Calculated properties

At the r²SCAN+rVV10 level, the reaction Hf(NMe2)4 → C8H23HfN4* + H* (by C-H scission; Hf(NMe2)4 = tetrakis(dimethylamido)hafnium) at a full inhibitor layer of iodoethane (bound by EtI → C2H4* + I* + ½ H2; 2.5 per nm²), less one molecule per cell, on Ru (0001), bare (1.57 nm² supercell) (remark: the inhibitors move aside, over an unknown barrier) shows a dTS(C–H), reacting atoms of 1.59 angstrom, a dTS(H–Ru), reacting atoms of 1.74 angstrom and a dTS(C–Ru), reacting atoms of 2.42 angstrom.
At the RPBE ΔSCF on r²SCAN+rVV10 geometries level, a C atom (bonded to 3 H and C; one of 2 alike) of intact adsorbed tricarbonyl(2,3-dimethylbutadiene)ruthenium on pristine RuAl (110) facet (at a coverage of 1.00/nm²) (remark: not checked against measurements; at best metastable, as a reacted form is lower; the hole is probably overscreened in this small cell; a charge-transfer final state, so the main line may lie higher) shows a core-level C 1s binding-energy shift (relative to C bonded to 3 H and C in gaseous Ru(dmbd)(CO)3, after adding the adsorbate-free surface's work function) of -1.39 eV.
At the r²SCAN+rVV10//rev-vdW-DF2 level, cyclo[C(CHCH3)CHCHCHCH] adsorbed on Ir(111) precovered with 5.8 O per nm² (1.03 nm² cell) (remark: the same calculation in rev-vdW-DF2 missed its lab check on clean surfaces) shows a surface binding energy of the adsorbate, Eb (negative if bound) of -3.76 eV and an adsorption energy relative to that on the clean surface (positive = destabilized) of 0.50 eV.
At the HSE06 (partly with r²SCAN force constants) + T-matrix and Boltzmann transport level, the point defect In_Ga in zinc-blende gallium(III) phosphide (F-43m) (neutral, defect concentration 1 × 10²⁰ cm⁻³) (remark: the same calculation in r2SCAN missed its lab check) shows a phonon thermal conductivity degradation (T = 300 K) of 52 % and an increase in thermal resistivity at 300 K of 9.5 m K/kW.
According to HSE06, a Si_Zn-V_Zn pair in zincite (zinc(II) oxide) (charge +2, spin 1, about Cs symmetry, nucleus: Zn with 4 O at 1.93 to 2.01 Å, 2.01 Å from the atom with the most spin, mean of 2 alike) has an eQV_zz/h (⁶⁷Zn) of 17.5 MHz, a η of 0.09, a N↑ − N↓ in the atom's Voronoi cell of 0.007 electrons, a s-orbital spin population in the atom's PAW sphere of -0.004 electrons, an integrated p spin density inside the atomic PAW sphere of -0.006 electrons and a Nd↑ − Nd↓ in the atom's PAW sphere of 0.018 electrons.
At the rev-vdW-DF2//r²SCAN+rVV10 level, the reaction O-Hf(C5H5)(NMe2)2* + NH2 → O-Hf(C5H5)(NMe2)(NMeCH2)* + NH3 (hydrogen abstraction by a radical; following O-H* + HfCp(NMe2)3 → O-Hf(C5H5)(NMe2)2* + HNMe2; the grafted Hf is bonded to one O of the surface) on α-cristobalite SiO2(101) with single silanols (one OH per surface Si) at 4.9 per nm² (1.63 nm² surface cell) (remark: not checked against measurements; depends on whether the radical takes a hydrogen bond) shows an activation energy with respect to the adsorbed reactant of -0.08 eV, a transition-state energy relative to the separated reactants of -0.29 eV, an Ea,rev (from adsorbed products) of 0.84 eV and a ΔE‡_overall, largest rise from any state to a subsequent one, desorption step included of 0.22 eV.
At the transition-state theory on r²SCAN+rVV10 level, the reaction [C5H4N]* + MoF6 → F* + [C5H4N]MoF5* at a full inhibitor layer of pyridine (bound by pyridine → C5H4N* + ½ H2; 4.5 per nm²) on TiN(100) (clean surface) (surface cell area 1.78 nm², p = 10 Pa) (remark: not checked against measurements; each molecule is taken to wait as the bound ion; from a constrained structure, not a true saddle; in the adsorbed product the ligand only bridges to the surface; its electronic state is in doubt; the adsorbed precursor is ionized, so this holds only at about one per cell; the product can fall back, so it assumes a further step that takes 1 s; the top may be a constrained point on the way into the layer; with estimated vibrations) shows a log10 of the net turnover frequency in s⁻¹ at 250 °C, neglecting competing reactions of -7.6, a log10 of the net turnover frequency in s⁻¹ at 400 °C, neglecting competing reactions of -4.1 and a log10 of the net turnover frequency in s⁻¹ at 550 °C, neglecting competing reactions of -3.6.
According to transition-state theory on r²SCAN+rVV10, the reaction [C4H3N]H* + HfCp(NMe2)3 → [C4H3N]Hf(C5H5)(NMe2)2* + HNMe2 (HfCp(NMe2)3 = (cyclopentadienyl)tris(dimethylamido)hafnium) at a full inhibitor layer of pyrrole (bound by pyrrole → C4H4N* + ½ H2; 4.7 per nm²), less one molecule per cell, on W (110), bare (surface cell area 1.48 nm², p = 10 Pa) (remark: not checked against measurements; from a constrained structure, not a true saddle; with estimated vibrations) has a log10 of the net turnover frequency in s⁻¹ at 150 °C, neglecting competing reactions of -1.1, a log10 of the net turnover frequency in s⁻¹ at 250 °C, neglecting competing reactions of -2.3 and a log10 of the net turnover frequency in s⁻¹ at 350 °C, neglecting competing reactions of -3.0.